DFT results

r2SCAN with HSE06 band edges gives the Zr_C defect in diamond (C) (in the growth that favours it most, with chemical potentials relative to the elements of -2.13 eV for Zr and 0.12 eV for C) (remark: not converged with the cell's size; not checked against measurements) a formation energy with Fermi level at valence band top (charge +1) of 15.05 eV, a formation energy with Fermi level at valence band top (charge 0) of 15.74 eV, a formation energy with Fermi level at valence band top (charge -1) of 20.50 eV, a formation energy with Fermi level at valence band top (charge -2) of 26.63 eV and a formation energy with Fermi level in mid gap of 15.74 eV.